When the (100) surface plane of In$_2$SeS (space group Pmn2$_1$) (film thickness 8.2 Å) is calculated with DFT (PBEsol), the ionization potential is 5.72 eV.
We ran DFT (PBE) on the (11-20) surface of Pb2CGe (space group R3m) (8.2 Å film) and found that its surface energy is -0.06 J/m2.